First-principles data

Crystal & Symmetry & System & Theory & Remark & Result \\
\hline
monoclinic hafnium dioxide & - & Si–Sr complex (Si$_\text{Hf}$–Sr$_\text{Hf}$), charge -2, C1 symmetry, local vibrational mode: the 3rd highest of 3 & r2SCAN meta-GGA & its lab check passed, but had no case like this; may lie within the host's longitudinal optical band & harmonic vibrational frequency shift on substituting ³⁰Si for the defect's ²⁸Si -6.5 1/cm \\
diamond-cubic germanium & - & Re substitutional (Re$_\text{Ge}$), net spin 1 μB at charge 0 and 0 μB at charge -1 & HSE06 hybrid DFT & - & ΔQ in the one-dimensional configuration coordinate diagram (0/-1) 0.98 amu^½ Å; maximum displacement of any atom between the q = 0 and q = -1 geometries 0.04 Å \\
polar orthorhombic (Pca21) Hf0.5Zr0.5O2 with La on 3.12% of the cation sites, Y on 3.12% of the cation sites and compensating vacancies on 1.56% of the O sites & - & stress-free, one quasi-random Hf15Zr15LaYO63 cell, single domain, axis 1 the long one and 3 along the polarization as counted from fluorite & DFT-LDA & not checked against measurements & stiffness coefficient C11 393 GPa; stiffness coefficient C22 375 GPa; stiffness coefficient C33 368 GPa; stiffness coefficient C23 126 GPa; stiffness coefficient C13 128 GPa; stiffness coefficient C12 160 GPa \\
RhCp(CO)2 adsorbed on Rh(111) precovered with 5.1 O per nm² & - & 1.57 nm² cell & RPBE//rev-vdW-DF2 & the same calculation in rev-vdW-DF2 missed its lab check on clean surfaces; it may split as it lands & adsorption energy difference from the bare surface (positive if weaker) 0.65 eV \\
zinc-blende phase of Al$_{0.67}$Sc$_{0.33}$N in which magnesium substitution for 6.25% of the cations is compensated by vacancies on 2.08% of the nitrogen sublattice & - & stress-free, one quasi-random Al29Sc16Mg3N47 cell & r2SCAN meta-GGA & not checked against measurements & relative energy (wurtzite phase = 0) 129.2 meV per formula unit \\
clean Ru(0001) surface & - & reaction HfCp(NMe2)3 → Hf(C5H5)(NMe2)2* + NMe2* (HfCp(NMe2)3 = (cyclopentadienyl)tris(dimethylamido)hafnium) at a full inhibitor layer of benzaldehyde (bound by benzaldehyde → C7H5O* + ½ H2; 2.5 per nm²), less one molecule per cell,, 1.57 nm² cell & r²SCAN+rVV10 & not checked against measurements & apparent barrier (transition state vs. separated reactants) 0.75 eV; barrier height measured from the adsorbed state 1.95 eV; ΔE$_{TS}$ = E$_{TS}$(with inhibitor) − E$_{TS}$(without inhibitor), best site on each surface 3.24 eV; reaction energy to the adsorbed products, relative to the separated reactants 0.21 eV \\
the reaction cyclo[CCH2CH2CHCCH2CH2CH]* → cyclo[CCH2CH2CHCCHCH2CH]* + H* on Ir(111) & - & - & rev-vdW-DF2 & not checked against measurements & energy change of the surface reaction, each species adsorbed on its own -0.38 eV \\
the reaction Co(tmeda)(C2H5)Cl* + H* → Co(tmeda)Cl* + C2H6* on Al/Co-terminated CoAl(110) & - & tmeda: tetramethylethylenediamine & rev-vdW-DF2 & this method puts whole depositions too far uphill; the program warned about an electronic state & energy change of the surface reaction, each species adsorbed on its own -0.67 eV \\
aqueous [Cu(HSO4)(H2O)3] & - & distorted seesaw, singlet, ligand bound by 1 sulfuryl O, protonated at sulfuryl O; ligand, in any protonation state: sulfate & ωB97M-V/SMD//B3LYP-D4 with no outer waters & - & energy of the highest occupied molecular orbital -8.599 eV; LUMO level (possibly a diffuse orbital) 0.476 eV; continuum solvation free energy ΔG$_{solv}$ -191.7 kJ mol⁻¹; μ 17.60 D \\
the reaction 2 CoCp(CO)2(g) + SiCl4(g) + 3 H2(g) → Co2Si(s) + 2 CpH(g) + 4 CO(g) + 4 HCl(g) & - & - & optB88-vdW//rev-vdW-DF2 & this method missed its lab check, putting depositions too far uphill & ΔE$_{elec}$ of reaction 5.30 eV; ΔG$_{rxn}$ (200 °C, each gas at 1 bar) 2.22 eV; ΔG$_{rxn}$ (300 °C, each gas at 1 bar) 1.59 eV; ΔG$_{rxn}$ (400 °C, each gas at 1 bar) 0.99 eV \\
gas-phase dissociation HfCl3(NEt2)⁺ → HfCl2(NEt2)⁺ (rearranged) + Cl & - & - & ωB97M-V//ωB97X-D3(BJ) & not checked against measurements & dissociation energy (T = 0 K) 3.32 eV \\
breaking of the Si-C bond by H2O attack on Si(OH)$_{2}$F-CH$_{3}$ (a molecular model of low-k organosilicate) in aqueous media & - & 3 further explicit waters, in pure water, an alternative to the lowest path found, associative path & ωB97M-V/C-PCM//B3LYP-D4 & this method missed its lab check & overall free-energy barrier ΔG‡ (25 °C, largest climb from the reactants or any earlier minimum) 190.7 kJ mol⁻¹ \\
[In(C$_{3}$H$_{5}$NO$_{2}$S)(H$_{2}$O)$_{4}$]+ in water & - & octahedral, singlet, ligand bound by 1 amine N and 1 thiol S; ligand, in any protonation state: L-cysteinate & ωB97M-V/SMD//B3LYP-D4 with 12 explicit outer waters & - & net intrinsic atomic orbital charge of the outer-sphere water molecules 0.35 e \\
TaN (tantalum(III) nitride) & P-6m2 & WC-type structure, under a constant hydrostatic pressure of 8 GPa, in tension along [0001], other stresses relaxed, stress and strain counted from the hydrostatic state & r2SCAN meta-GGA & past the first instability in r2SCAN & ε$_{trans}$ along [2-1-10] at ε$_{axial}$ = +17.5% -2.0 %; ε$_{trans}$ along [2-1-10] at ε$_{axial}$ = +20% -2.1 %; ε$_{trans}$ along [2-1-10] at ε$_{axial}$ = +22.5% -2.2 %; ε$_{trans}$ along [2-1-10] at ε$_{axial}$ = +25% -2.2 %; ε$_{trans}$ along [2-1-10] at ε$_{axial}$ = +27.5% -2.3 %; ε$_{trans}$ along [2-1-10] at ε$_{axial}$ = +30% -2.3 % \\
gas-phase reaction Ir(iPr-amd)(C2H4)2 → Ir(C2H4)2 + iPr-amd & - & iPr-amd: N,N'-diisopropylacetamidinato & a collision-limit estimate on ωB97M-V//PBE0-D3(BJ) & not checked against measurements; unsure, as CCSD(T) disagrees & log10 of the upper-bound first-order rate constant (s⁻¹) in the high-pressure limit at 200 °C -14.8; log10 of the upper-bound first-order rate constant (s⁻¹) in the high-pressure limit at 300 °C -8.5; log10 of the upper-bound first-order rate constant (s⁻¹) in the high-pressure limit at 400 °C -4.1 \\
cubic diamond (carbon) & - & Zn in an interstitial position (Zn$_\text{i}$), charge +2, no free-carrier scattering, 1e20 defects/cm³ & HSE06 (partly with r²SCAN force constants) + T-matrix and Boltzmann transport & the same calculation in r2SCAN missed its lab check on dopants that give free carriers; from a small supercell, whose images affect the defect strongly & average phonon-defect scattering rate at 4 THz 57 ns⁻¹; average phonon-defect scattering rate at 6 THz 320 ns⁻¹; average phonon-defect scattering rate at 8 THz 77 ns⁻¹; average phonon-defect scattering rate at 12 THz 140 ns⁻¹; average phonon-defect scattering rate at 16 THz 280 ns⁻¹; average phonon-defect scattering rate at 24 THz 210 ns⁻¹ \\
monoclinic zirconium oxide & P2$_{1}$/c & Mn substituting for Zr (Mn$_\text{Zr}$), in its lowest form at each charge & r2SCAN meta-GGA & the supercell may bias an open shell's anisotropy; not checked against measurements & algebraically smallest eigenvalue of P$_{ij}$, the elastic dipole tensor, in the -2 charge state with E$_{F}$ at the valence-band edge (positive if the crystal expands) 1.0 eV; middle principal elastic dipole moment at charge -2, Fermi level at VBM (sign convention: positive expands the crystal) 1.1 eV; largest principal value of the elastic dipole tensor in charge state -2 with the Fermi level at the VBM (positive for lattice expansion) 9.4 eV \\
amorphous In-Ga-Zn-O (In:Ga:Zn = 1:1:4) & - & O atom (bonded to 4 Zn; 3.28 Å from the defect) at an O vacancy holding two H (charge +2; as one H on metal and a hydroxyl; the missing O was bonded to 1 Ga and 2 Zn; nearest metals Ga at 1.8 Å, Zn at 1.9 Å, Zn at 2.9 Å, Ga at 3.3 Å and Zn at 3.4 Å) & r2SCAN meta-GGA & such values missed their lab check; a learned potential made the glass & NQCC C_Q for ¹⁷O 1.42 MHz; quadrupolar asymmetry 0.66 \\
4H-SiC(11-20) covered with hydrogen except at the reacting site & - & band of the Si-H stretch of SiH bonded to three C (mixed with the Si-H stretch of SiH3 bonded to C; the lower in wavenumber of 2 such; 2 modes per cell) at the reacting site after the step SiH4(g) → SiH3* + H* (at two bonded surface atoms (bare Si and bare C)), 1.1 nm² cell & rev-vdW-DF2 & not checked against measurements; the product may have lower forms & I$_{IR}$ per cell (E ⊥ surface) 5.4 km/mol \\
O at an interstitial site in amorphous In-Ga-Zn oxide (In:Ga:Zn = 3:2:1 at. ratio) & - & at a site where it rests at charge 0 as a peroxide ion, with O bonded to Zn at 2.10 Å, In at 2.13 Å, In at 2.37 Å, and O bonded to Ga at 2.08 Å, In at 2.27 Å, In at 2.58 Å & r2SCAN meta-GGA & a learned potential made the glass; not checked against measurements, and a related check on crystals missed; a single hole may be bound too weakly; one site in one model & E$_{c}$ − ε(0/−1) 0.22 eV; E$_{c}$ − ε(−1/−2) 0.88 eV; ε(0/−1) − E$_{v}$ 0.88 eV; ε(−1/−2) − E$_{v}$ 0.22 eV \\
lithium–scandium neutral-atom pair in isolation & - & lowest electronic state found, relative to the separate atoms & scalar-relativistic r²SCAN & not checked against measurements & E$_{int}$ at R = 0.7 Å 75.64 eV; E$_{int}$ at R = 0.8 Å 49.88 eV; E$_{int}$ at R = 0.9 Å 32.55 eV; E$_{int}$ at R = 1 Å 21.06 eV; E$_{int}$ at R = 1.1 Å 13.64 eV; E$_{int}$ at R = 1.2 Å 8.925 eV \\
defect complex of Fe_Ga and H near the interface of amorphous Al$_{2}$O$_{3}$ on amorphous InGaZnO$_{4}$ & - & 2.3 Å into the amorphous InGaZnO4 from interface 1 & HSE06 hybrid DFT & one site in one model & net magnetic moment (spin only) in charge state +1 5 μ_B; largest local magnetic moment by Hirshfeld analysis, on Fe, charge state +1 4.14 μ_B \\
amorphous SiO$_{2}$ with 4.1 OH/nm² & - & reaction [CHO2]* + Ru(EtCp)2 → EtCp* + [CHO2]Ru(EtCp) (Ru(EtCp)2 = bis(ethylcyclopentadienyl)ruthenium) at a full inhibitor layer of HCOOH (bound by HCOOH + OH* → CHO2* + H2O; 4.1 per nm²), less one molecule per cell,, 1.45 nm² cell, gas at 10 Pa & transition-state theory on r²SCAN+rVV10 & not checked against measurements; from a constrained structure, not a true saddle; one patch of a glass that a learned potential made; the constraint may raise the top; the separated products may be too high; the slab has a lower form; with estimated vibrations & log10 of net reaction events per site per second at 150 °C, disregarding competing reactions -37.4; log10 of net reaction events per site per second at 250 °C, disregarding competing reactions -30.9; log10 of net reaction events per site per second at 350 °C, disregarding competing reactions -26.5 \\
oxidative attack of peracetic acid on the Ge–Si bond of GeH(SiH$_{3}$)F–SiH$_{3}$ (a cluster mimicking SiGe) in aqueous medium & - & 3 further explicit waters, etchant at 1 mol/L, multistep oxidation & ωB97M-V/SMD//B3LYP-D4 & this method missed its lab check; the change with temperature is unreliable; ωB97M-V's barriers for Ge and SiGe are far above those from measured etch rates & overall free-energy barrier ΔG‡ (80 °C, largest climb from the reactants or any earlier minimum) 99.6 kJ mol⁻¹; common logarithm of the transition-state theory (TST) rate per bond per second in 1 molar etchant at 80 °C -1.9 \\